BaPd2Sn intermetallic [P63/mmc] / r²SCAN / volume 26.0 A^3/atom
La4ScAu2Bi intermetallic [I4/mcm] / r2SCAN+rVV10 (remark: the magnetic order is undecided) / net spin moment 0.12 Bohr magnetons per atom
yttrium dialuminide [Cmmm] / r²SCAN / bulk modulus B 71 GPa; vs measured: YAl2 (Fd-3m): bulk modulus 80 GPa
TaPt4Zn3 intermetallic [P4/mmm] / RPBE (remark: +0.78 eV on another face) / O adsorption energy (RPBE) -1.46 eV
scandium hafnium nitride ScHf6N8 [Fm-3m] / r²SCAN / theoretical density 11.30 g/cm³ / decomposition energy (negative if stable) 28 meV/atom / E_coh 7.29 eV per atom / electronic density of states at the Fermi level N(EF) 0.12 per eV per atom
CdAg2GeTeSe3 [Cm] / HSE06 with spin-orbit coupling where it matters, averaged at 300 K, over all directions / direction-averaged hole mass from HSE06 0.42 m_0
strontium hafnium fluoride SrHfF6 [Fm-3m] / HSEsol / calculated lowest direct bandgap 9.42 eV / theoretical density 3.73 g/cm³ / decomposition energy (negative if stable) 23 meV/atom
niobium vanadium nitride NbVN3 [Cmcm], (023)-oriented surface / r²SCAN / E_surf 1.52 J/m²
gallium aluminum nitride GaAl4N5 [I-4], Na_i center / the study of a defect (r2SCAN, against HSE06's band edges, with one trapped carrier's self-interaction removed) / defect formation energy for a midgap Fermi level, minimized over the allowed atomic chemical potentials 5.04 eV / mid-gap formation enthalpy ΔHf of the Na interstitial (Δμ_Na = 0 relative to the element) 4.90 eV
Bi2Si2O7 [C2/m], (010)-oriented surface / PBEsol / ionization energy 5.56 eV
actinium iron oxide AcFeO3 [Pm-3m] / r²SCAN / theoretical density 8.76 g/cm³ / decomposition energy (negative if stable) 9 meV/atom / E_coh 6.13 eV per atom
cesium lanthanum iridium silicide CsLaIr4Si4 [P4/nmm], (001)-oriented surface / r²SCAN / E_surf 0.35 J/m²
zinc beryllium oxide ZnBe3O4 [I-42m] / r²SCAN / calculated lowest direct bandgap 5.14 eV
Cd2Cs2Te2S [C2/m] / HSE06 / calculated bandgap 2.51 eV
Ca2SeS [P-6m2] / r²SCAN / r2SCAN electronic dielectric constant 4.81
Nb4Se9I4 [P4/nmm] / r2SCAN+rVV10 / formation energy from the elements -0.68 eV per atom
AuCu11Sr3RbO16 [Imm2], (001)-oriented surface / r²SCAN / E_surf 0.48 J/m²
Lu5Co6Ni5 intermetallic [Imm2] / r²SCAN / theoretical density 10.99 g/cm³ / decomposition energy (negative if stable) 37 meV/atom / E_coh 4.87 eV per atom / electronic density of states at the Fermi level N(EF) 0.69 per eV per atom
CaPdCu4 intermetallic [F-43m], (110)-oriented surface / r²SCAN / E_surf 1.35 J/m²
yttrium bismuth oxide YBi3O6 [R-3] / HSE06 / calculated lowest direct bandgap 3.62 eV / calculated band-gap energy (incl. SOC) 3.21 eV
NaHf5Zr4Al6C12Bi2 [P-3m1] / r²SCAN / volume 13.8 A^3/atom
Co3Sn7 intermetallic [Im-3m], H_i center / r²SCAN / change in total magnetization of the cell upon insertion of one H atom 1.06 Bohr magnetons
Ca2GeN2 [P42/mbc] / r²SCAN / modulus of elasticity in shear 60 GPa / Young's modulus 146 GPa
Ga2GeTe2 [P3m1] / r2SCAN+rVV10 / modulus of elasticity in shear 20 GPa / Young's modulus 48 GPa
MgAl2N2 [P63/mmc] / HSE06 / calculated bandgap 1.63 eV
cadmium gallium nitride CdGa35N36 [P3m1] / r²SCAN / volume 11.5 A^3/atom
CeNi5 intermetallic [P6/mmm] / r2SCAN, from the Fermi surface / mean intraband plasma frequency 3.42 eV
In17N12 [R3m] / r2SCAN+rVV10 / average surface energy of the equilibrium crystal shape 0.80 J/m² / area fraction of the dominant facet family in the Wulff shape 59 % / Wulff shape flatness 2.7 / elongation of the equilibrium crystal habit 1 / E_form (5 nm NP) 0.041 eV per atom
hafnium gold hydride Hf2Au2H [P-4m2] / r²SCAN / net spin moment 0.00 Bohr magnetons per atom
In9RbAs8Te2 [P-4m2] / HSE06 / calculated bandgap 0.50 eV
magnesium scandium niobium oxide MgSc5Nb6O24 [P1] / r²SCAN / net spin moment 0.00 Bohr magnetons per atom
CuSbAs2 [I-42d], (001)-oriented surface / r2SCAN+rVV10 / work function φ 4.55 eV